1. bare copper(111), reaction CoCp(CO)2 → Co(CO)2* + C5H5* (CoCp(CO)2 = dicarbonyl(cyclopentadienyl)cobalt) at a full inhibitor layer of aniline (bound by aniline → C6H6N* + ½ H2; 5.4 per nm²), less one molecule per cell,, 1.48 nm² cell, gas at 10 Pa: transition-state theory on optB88-vdW//r²SCAN+rVV10 (remark: not checked against measurements; a product has no bond to the surface, and might desorb; from a constrained structure, not a true saddle; the inhibitors move aside, over an unknown barrier; the product can fall back, so it assumes a further step that takes 1 s; with estimated vibrations) log10(r_net / s⁻¹) per site at 150 °C, competing reactions neglected -34.4, log10(r_net / s⁻¹) per site at 250 °C, competing reactions neglected -29.8, log10(r_net / s⁻¹) per site at 350 °C, competing reactions neglected -27.1
2. amorphous WO3 with 4.1 OH per nm² (a model of tungsten's native oxide), reaction Ru(EtCp)(dmpd) → C14H19Ru* + H* (by C-H scission; Ru(EtCp)(dmpd) = (2,4-dimethylpentadienyl)(ethylcyclopentadienyl)ruthenium), 1.46 nm² cell: optB88-vdW//r²SCAN+rVV10 (remark: not checked against measurements; its electronic state is in doubt; one patch of a glass that a learned potential made) reaction energy from the separated reactants to the adsorbed products, with the surface annealed -0.09 eV
3. (2×1) oxygen-covered Mo(110) surface (½ ML in threefold sites), MoO2Cl2 adsorbed on a full inhibitor layer of aniline (bound by aniline → C6H6N* + ½ H2; 3.9 per nm²), less one molecule per cell,, 1.82 nm² cell, gas at 10 Pa: transition-state theory on optB88-vdW//r²SCAN+rVV10 (remark: not checked against measurements; with estimated vibrations) log10 θ_mol,eq (fractional, non-reactive) at 400 °C -0.6
4. a-HfO2 (6.7 OH/nm²), reaction O-H* + Hf(NMe2)4 → O-Hf(NMe2)3* + HNMe2 (Hf(NMe2)4 = tetrakis(dimethylamido)hafnium) at a full inhibitor layer of pinacolborane (bound by HBpin + H* → BC6H12O2* + H2; 3.3 per nm²), less one molecule per cell,, 1.19 nm² cell, gas at 10 Pa: transition-state theory on ωB97M-V//r²SCAN+rVV10 (remark: not checked against measurements; a surface atom is drawn up, over an unknown barrier; an unconfirmed saddle; one patch of a glass that a learned potential made; the separated products may be too high; with estimated vibrations) log10(r_net / s⁻¹) per site at 150 °C, competing reactions neglected -25.9, log10(r_net / s⁻¹) per site at 250 °C, competing reactions neglected -22.0, log10(r_net / s⁻¹) per site at 350 °C, competing reactions neglected -19.3
5. amorphous SiO2 with 4.1 OH per nm², reaction C6H6O3P* + H* → C6H6 + HO3P* at a full inhibitor layer of phenylphosphonic acid (bound by PhPO3H2 + OH* → PC6H6O3* + H2O; 3.4 per nm²), 1.45 nm² cell: transition-state theory on rev-vdW-DF2//r²SCAN+rVV10 (remark: r2SCAN+rVV10 missed its lab check on layers' densities and losses; one patch of a glass that a learned potential made; other bonds change too; the loss may only thin the layer; the slab has a lower form; with estimated vibrations) log10(r_net / s⁻¹) per site at 150 °C, competing reactions neglected -22.2, log10(r_net / s⁻¹) per site at 250 °C, competing reactions neglected -15.5, log10(r_net / s⁻¹) per site at 350 °C, competing reactions neglected -11.0, log10(r_net / s⁻¹) per site at 450 °C, competing reactions neglected -7.7
6. bare TiN(100), reaction Mo(CO)6 → Mo(CO)5* + CO* at a full inhibitor layer of 2,2,6,6-tetramethyl-3,5-heptanedione (enol) (bound by Hthd → C11H19O2* + ½ H2; 1.7 per nm²), 1.78 nm² cell, gas at 10 Pa: transition-state theory on optB88-vdW//r²SCAN+rVV10 (remark: not checked against measurements; an unconfirmed saddle; its electronic state is in doubt; the product can fall back, so it assumes a further step that takes 1 s; with estimated vibrations) log10(r_net / s⁻¹) per site at 150 °C, competing reactions neglected -13.9, log10(r_net / s⁻¹) per site at 250 °C, competing reactions neglected -14.3, log10(r_net / s⁻¹) per site at 350 °C, competing reactions neglected -14.5
7. W(110), with half a layer of O in threefold hollows (2×1), tricarbonyl(trimethylenemethane)ruthenium adsorbed, 1.13 nm² cell: r²SCAN+rVV10 (remark: a bond of the adsorbed molecule is much longer than in the gas; a lower, reacted state exists) Δμ per cell on adsorption (positive for positive end outward) 0.19 e Å, Δφ on adsorption -0.33 eV, vibrational zero-point term in the adsorption energy -0.02 eV, ΔS_ads (harmonic, 250 °C, 1 bar) -221 J/(mol K)
8. bare TaN(100), cubic phase, distorted, reaction SiMe2(NMe2)2 → SiMe2(NMe2)* + NMe2* (SiMe2(NMe2)2 = bis(dimethylamino)dimethylsilane), 1.54 nm² cell: rev-vdW-DF2//r²SCAN+rVV10 (remark: r2SCAN+rVV10 missed its lab check on barriers; a structure isn't fully relaxed; its electronic state is in doubt; the ideal slab's distortion is peculiar to this cell) activation energy E_a referenced to the adsorbed state 0.09 eV, energy of the transition state with respect to the separated reactants -1.96 eV
9. fully OH-covered 4H-SiC(0001) with one OH on each top Si site, (cyclopentadienyl)tris(dimethylamido)hafnium adsorbed, 0.98 nm² cell: HSE06-D3(BJ)//r²SCAN+rVV10 (remark: not checked against measurements; on the hexagonally stacked one of this polytype's two terraces) adsorption energy of the intact molecule, negative when bound -0.80 eV
10. disordered RuO2 layer on Ru(0001), with 3.8 OH per nm² (a model of ruthenium's native oxide), reaction [C2H3O2]* + Ru(EtCp)2 → EtCp* + [C2H3O2]Ru(EtCp)* (Ru(EtCp)2 = bis(ethylcyclopentadienyl)ruthenium) at a full inhibitor layer of acetic acid (bound by AcOH + OH* → C2H3O2* + H2O; 3.8 per nm²), less one molecule per cell,, 1.57 nm² cell, gas at 10 Pa: transition-state theory on optB88-vdW//r²SCAN+rVV10 (remark: not checked against measurements; from a constrained structure, not a true saddle; its electronic state is in doubt; one patch of a glass that a learned potential made; the reference layer relaxed to a lower form; with estimated vibrations) base-10 logarithm of the unimolecular rate constant from the adsorbed state in s⁻¹ at 250 °C -8.2
11. w-CoO(0001) with a bridging OH density of 5.7 × 10¹⁴ cm⁻² (Co native oxide model), reaction C4H9S* + H2O → BuSH + OH* at a full inhibitor layer of butanethiol (bound by BuSH + OH* → C4H9S* + H2O; 5.7 per nm²), 1.40 nm² cell: rev-vdW-DF2//r²SCAN+rVV10 (remark: r2SCAN+rVV10 missed its lab check on layers' densities and losses; this method nearly closes the oxide's gap) energy of the transition state with respect to the separated reactants 0.43 eV, ΔE, separated reactants → adsorbed products 0.20 eV, reaction energy between isolated reactants and isolated products 1.30 eV, annealed-surface reaction energy, separated reactants to separated products 0.92 eV, ΔE_des (gaseous product) 1.10 eV
12. bare rhodium(111), reaction Ru(EtCp)2 → C14H17Ru* + H* (by C-H scission; Ru(EtCp)2 = bis(ethylcyclopentadienyl)ruthenium), 0.99 nm² cell: optB88-vdW//r²SCAN+rVV10 (remark: not checked against measurements; its electronic state is in doubt; r2SCAN+rVV10's magnetism here may be an artefact) reaction energy from the separated reactants to the adsorbed products, with the surface annealed -2.41 eV
13. bare ruthenium(0001), tetrakis(dimethylamido)hafnium adsorbed on a full inhibitor layer of benzenethiol (bound by PhSH → C6H5S* + ½ H2; 1.9 per nm²), 1.57 nm² cell: optB88-vdW//r²SCAN+rVV10 (remark: not checked against measurements) adsorption energy of the intact molecule, negative when bound -1.01 eV
14. Si(100)-2×1:Cl, with a single Cl on every dimer atom, reaction Ru(PhEt)(Et-chd) → Ru(PhEt)* + Et-chd (Ru(PhEt)(Et-chd) = (1-ethyl-1,4-cyclohexadiene)(ethylbenzene)ruthenium), 1.18 nm² cell, gas at 10 Pa: transition-state theory on rev-vdW-DF2//r²SCAN+rVV10 (remark: not checked against measurements) E_a,des of the gaseous product at 250 °C (Arrhenius) 0.40 eV, decadic logarithm of the rate constant for release of the gaseous product from the surface in s⁻¹ at 250 °C 12.7
15. bare tantalum(110), reaction Ru(tmm)(CO)3 → C7H5O3Ru* + H* (by C-H scission; Ru(tmm)(CO)3 = tricarbonyl(trimethylenemethane)ruthenium), 1.23 nm² cell: r²SCAN+rVV10 (remark: this method missed its lab check on barriers; the adsorbed molecule has a nearly broken bond) activation energy E_a referenced to the adsorbed state 0.55 eV
16. NH2/NH-terminated amorphous Si3N4 (4.3 NH2/nm², 4.3 NH/nm²), tricarbonyl(trimethylenemethane)ruthenium adsorbed on a full inhibitor layer of octylphosphonic acid (bound by OctPO3H2 + NH2* → PC8H18O3* + NH3; 4.3 per nm²), less one molecule per cell,, 1.16 nm² cell: transition-state theory on HSE06-D3(BJ)//r²SCAN+rVV10 (remark: not checked against measurements; energies may be too low, as the slab itself rearranged; one patch of a glass that a learned potential made; the reference layer relaxed to a lower form; the slab has a lower form; with estimated vibrations) Arrhenius activation energy of molecular desorption at 250 °C 0.56 eV, log10 of the molecular desorption rate constant in s⁻¹ at 150 °C 10.9, log10 of the molecular desorption rate constant in s⁻¹ at 250 °C 12.2, log10 of the molecular desorption rate constant in s⁻¹ at 350 °C 13.0